First-principles data

| Formula | Space group | Theory | Result | experimental value |
|---|---|---|---|---|
| Ti2In2N | R-3m | r²SCAN | calculated density 6.92 g/cm³; energy relative to competing phases 74 meV/atom; energy of cohesion 4.69 eV atom⁻¹; DOS at E_F 0.57 per eV per atom | - |
| Sr2CuO3 | Immm | r2SCAN+U | calculated density 5.47 g/cm³; energy relative to competing phases -30 meV/atom | - |
| Sc2GeTe4 | C2/m | r²SCAN | calculated density 5.31 g/cm³; energy relative to competing phases 53 meV/atom; energy of cohesion 3.99 eV atom⁻¹ | - |
| AuPb3 | I-42m | r²SCAN | calculated density 12.36 g/cm³; energy relative to competing phases 1 meV/atom; energy of cohesion 3.03 eV atom⁻¹; DOS at E_F 0.45 per eV per atom | density = 12.8 g/cm³ (tetragonal) |